Calculated properties

crystal; space group; theory; result
hexagonal Ba2Cu2SbP; No. 187; r²SCAN+rVV10; "ε″ (interband, 3 eV) 7.8; ε″ (interband, 5 eV) 7.6"
Pt6CuGa2; P42/mnm; r2SCAN; "ε″ (interband, 0.5 eV) 91; ε″ (interband, 0.75 eV) 55; ε″ (interband, 1 eV) 45; ε″ (interband, 1.25 eV) 39; ε″ (interband, 1.5 eV) 31; ε″ (interband, 2 eV) 20"